Calculations on InAc$_2$Te (110) (Fm$\bar{3}$m, no. 225) with r²SCAN yield a WF of 3.4 eV.